We ran HSE06 on WNb in R3 and found that its DOS within ~0.2 eV of E_F is 0.699 states/eV per atom.